initially bare Ir(100), after adsorbing 20.4 O per nm², 1.18 nm² cell | r²SCAN+rVV10 (remark: a rebuilt layer, which a real surface needn't reach; from a provisional projection; r2SCAN+rVV10's magnetism here may be an artefact; this coverage is unstable against its neighbours, or a lower structure was missed) | average ICOHP of the intact Ir–Ir back bonds before surface modification, for a lifted surface Ir that binds 6 added O: -1.69 eV | average ICOHP of the intact back bonds to Ir after modification, for a lifted surface Ir atom bonded to 6 added O: -0.59 eV